DFT results

We ran DFT-r2SCAN on SbAs₃Ag₄Se₈ [R-3m] and found that its formation enthalpy is -0.11 eV atom⁻¹.

When YPdZn [P-62m] is calculated with PET-MAD-S 1.6 (machine-learned potential), the formation enthalpy is -0.79 eV atom⁻¹.

We ran PBEsol+D3(BJ) on Cd3S2Se [Fdd2] (remark: doubtful: it includes the strain energy of another functional's geometry) and found that its formation enthalpy is -0.61 eV atom⁻¹.

We ran PET-OMAD-S (machine-learned potential) on InYZn [P-62m] and found that its formation enthalpy is -0.50 eV atom⁻¹.

We ran DFT-PBEsol on Pt₂Cu [Pnma] and found that its formation enthalpy is -0.10 eV atom⁻¹.

When InCuHfSe₃ [P2₁/m] is calculated with PET-OMat-S (machine-learned potential), the formation enthalpy is -0.81 eV atom⁻¹.

When Zn₈Se₃Te₅ [Cm] is calculated with SevenNet-l3i5 (machine-learned potential), the formation enthalpy is -0.54 eV atom⁻¹.

We ran DFT-r2SCAN on Co₂AgCu [R3m] and found that its formation enthalpy is 0.22 eV atom⁻¹.

When Mg₄CuGa [C2/c] is calculated with DFT-r2SCAN, the formation enthalpy is -0.09 eV atom⁻¹.

When YAlNb2O8 [C2] is calculated with DFT-r2SCAN, the formation enthalpy is -3.22 eV atom⁻¹.

We ran TM on Ru₃Ir₂Co [P-3m1] and found that its formation enthalpy is 0.08 eV atom⁻¹.

We ran DFT-r2SCAN on PtAg3Zn4 [P4/mmm] and found that its formation enthalpy is -0.17 eV atom⁻¹.

When Sn₂Ge₅Se₅Te₂ [Imm2] is calculated with PET-MAD-S 1.6 (machine-learned potential), the formation enthalpy is -0.17 eV atom⁻¹.

When Sn₂PbMg₂Se₂Te₃ [Immm] is calculated with PET-MAD-S 1.6 (machine-learned potential), the formation enthalpy is -0.68 eV atom⁻¹.

We ran DFT (LDA) on YMoAs₃ [P2₁/m] (remark: doubtful: it includes the strain energy of another functional's geometry) and found that its formation enthalpy is -0.15 eV atom⁻¹.

When NaCaCoH₆ [F-43m] is calculated with SevenNet-0 (machine-learned potential), the formation enthalpy is -0.35 eV atom⁻¹.

We ran DFT-r2SCAN on Sb₂Ge₂O₇ [C2/m] and found that its formation enthalpy is -1.56 eV atom⁻¹.

When Bi2TeO5 [Aem2] is calculated with rVV10, the formation enthalpy is -1.34 eV atom⁻¹.

When BaIrRh2In4 [R-3m] is calculated with DFT-HSE06 (remark: doubtful: it includes the strain energy of another functional's geometry), the formation enthalpy is -0.47 eV atom⁻¹.

When CrIr [P-6m2] is calculated with DFT-HSE06 (remark: doubtful: it includes the strain energy of another functional's geometry), the formation enthalpy is 0.49 eV atom⁻¹.

When TaNb₂W₂Si₁₀ [Fmmm] is calculated with PET-OMat-S (machine-learned potential), the formation enthalpy is -0.38 eV atom⁻¹.

When HfZr₃Mo₄Si₄ [Pm] is calculated with AM05 (remark: doubtful: it includes the strain energy of another functional's geometry), the formation enthalpy is -0.79 eV atom⁻¹.

When BaCo2Si2 [I4/mmm] is calculated with DFT-PBEsol, the formation enthalpy is -0.52 eV atom⁻¹.

We ran DFT (LDA) on AgSbSe [Pnma] (remark: doubtful: it includes the strain energy of another functional's geometry) and found that its formation enthalpy is 0.06 eV atom⁻¹.